tetragonal ordered Mg0.25Hg0.25Zn0.5Te (I-42m, tetragonal) | r²SCAN+rVV10 | bulk elastic modulus: 46 GPa
monoclinic LiBa2ZnFeN3 (Cc, monoclinic) | r²SCAN | bulk elastic modulus: 64 GPa
triclinic Mg4ZrN4 (P-1, triclinic) | r²SCAN | bulk elastic modulus: 113 GPa
triclinic Rb4CuSi2O7 (P-1, triclinic) | r²SCAN+U | bulk elastic modulus: 38 GPa
tetragonal Ba3Hf2O7 (I4/mmm, tetragonal) | r²SCAN | bulk elastic modulus: 135 GPa
tetragonal AgZn2InTe4 (I-4, tetragonal) | r²SCAN+rVV10 | bulk elastic modulus: 49 GPa
monoclinic ScMo2O6 (P2_1/c, monoclinic) | r²SCAN | bulk elastic modulus: 222 GPa
orthorhombic ordered Sr0.5Ca0.5CO3 (Pmc2_1, orthorhombic) | r²SCAN | bulk elastic modulus: 71 GPa
Au8Cd (I4/mmm) | r²SCAN | bulk elastic modulus: 145 GPa
orthorhombic disodium metasilicate (Cmc2_1, orthorhombic) | r²SCAN | bulk elastic modulus: 69 GPa
cubic NiRhAl2 (Fm-3m, cubic) | r²SCAN | bulk elastic modulus: 193 GPa
trigonal TiTa2Fe8Al (P3m1, trigonal) | r²SCAN | bulk elastic modulus: 168 GPa
rhombohedral RbBiS2 (R-3m, rhombohedral) | r²SCAN+rVV10 | bulk elastic modulus: 44 GPa
tetragonal ReRh2Pt2 (I4/mmm, tetragonal) | r²SCAN | bulk elastic modulus: 292 GPa
TiCuSn (P63mc) | r²SCAN | bulk elastic modulus: 103 GPa
hexagonal Ti5TaN6 (P6_3/mmc, hexagonal) | r²SCAN | bulk elastic modulus: 306 GPa
half-Heusler ScNiBi | r²SCAN+rVV10 | bulk elastic modulus: 103 GPa
tetragonal MgTiRh (P4/nmm, tetragonal) | r²SCAN | bulk elastic modulus: 99 GPa
monoclinic Fe2Al9 (P2_1/c, monoclinic) | r²SCAN | bulk elastic modulus: 102 GPa
KLiCdO2 (C2/m) | r²SCAN | bulk elastic modulus: 54 GPa
NaAu3O4 (C2/m) | r²SCAN | bulk elastic modulus: 52 GPa
Ti2Cu3 (P4/nmm) | GGA-PBEsol | bulk elastic modulus: 154 GPa
orthorhombic Tm5AsS4 (Immm, orthorhombic) | r²SCAN | bulk elastic modulus: 105 GPa
orthorhombic Mn3B (Pnma, orthorhombic) | r²SCAN | bulk elastic modulus: 104 GPa
ZrMn6Ge6 (P6/mmm) | r²SCAN | bulk elastic modulus: 145 GPa
orthorhombic NaPb2S3 (Immm, orthorhombic) | r²SCAN | bulk elastic modulus: 49 GPa
PbCl2-type barium chlorobromide (Pnma, orthorhombic) | r²SCAN+rVV10 | bulk elastic modulus: 22 GPa
monoclinic PdIrO4 (P2/m, monoclinic) | r²SCAN | bulk elastic modulus: 200 GPa
orthorhombic Cs2ZrSe3 (Cmcm, orthorhombic) | r²SCAN+rVV10 | bulk elastic modulus: 23 GPa
tetragonal Th2SnN2 (I4/mmm, tetragonal) | r²SCAN | bulk elastic modulus: 62 GPa
Ti3Zn2Al2 (Cmmm) | GGA-PBEsol | bulk elastic modulus: 121 GPa
hexagonal Ni6Si2B (P-62m, hexagonal) | r²SCAN | bulk elastic modulus: 235 GPa